crystal	case	functional	result
the gas-phase protolysis SiH3N(CH3)2 + H2O2 → SiH2(N(CH3)2)(OOH) + H2	-	ωB97X-D3(BJ)	R_Si–H (reacting bond in reactant 1) 1.49 Å; Mayer bond index for the Si-H bond that reacts in the first reactant 0.95; Hirshfeld stockholder charge of the first reactant's silicon atom 0.34 e; length of the reacting H–O bond in the second reactant 0.97 Å; second-reactant Mayer bond order for the H–O bond that undergoes reaction 0.98
gas-phase reaction Hf(MeCp)2(CH3)2 + SiH(NH2)3 → HfH(MeCp)2(CH3) + Si(CH3)(NH2)3	second reactant: a molecular model of a hydride on nitride; surface modeled: silicon nitride	ωB97X-D3(BJ)	length of the reacting Si–H bond in the second reactant 1.49 Å; second-reactant Mayer bond order for the Si–H bond that undergoes reaction 0.95; q(Si) (Hirshfeld, second reactant) 0.42 e
vapor-phase oxidative addition (OA) step Rh(CH₂CHCH₂)(CO)₂ + SiH₄ → RhH(CH₂CHCH₂)(SiH₃)(CO)₂	-	ωB97X-D3(BJ)	Si–H distance in the product (broken bond) 2.33 Å; Mayer bond order (MBO) of the cleaved Si–H bond in the product 0.12; length of the newly formed Rh–Si bond in the product 2.34 Å; Mayer bond order between the newly bonded Rh and Si atoms in the product 0.83; length of the newly formed Rh–H bond in the product 1.58 Å; Mayer bond order between the newly bonded Rh and H atoms in the product 0.77
third intermediate in the aqueous cleavage of the Si-H bond of SiF3-H by NH2O⁻	3 further explicit waters, etchant at 1 mol/L, associative path; at this point: adduct	B3LYP-D4/C-PCM	Si(central)–H(leaving) bond length 1.504 Å
protolytic elimination of H₂ from SiH₂Cl₂ + PH₃ to form PH₂SiHCl₂ in the gas phase	-	ωB97X-D3(BJ)	R_Si–H (reacting bond in reactant 1) 1.47 Å; Mayer bond index for the Si-H bond that reacts in the first reactant 0.94; Hirshfeld stockholder charge of the first reactant's silicon atom 0.35 e; length of the reacting H–P bond in the second reactant 1.42 Å; second-reactant Mayer bond order for the H–P bond that undergoes reaction 0.98
intermediate in the aqueous oxidation of the Si-H bond of Si(OSiH3)(SiH3)2-H (a cluster model of silicon's native oxide) by H2O2 with HCl	3 further explicit waters, etchant at 1 mol/L, its parts already together, multistep oxidation; at this point: adduct	B3LYP-D4/C-PCM	Si(central)–H(leaving) bond length 1.499 Å
the transition state of the gas-phase ligand exchange TaH3Cp2 + SiH3N(CH3)2 → TaH2(N(CH3)2)Cp2 + SiH4	singlet path	ωB97X-D3(BJ)	length of the forming Si–H bond 1.52 Å; MBO(Si···H) for the bond being formed 0.73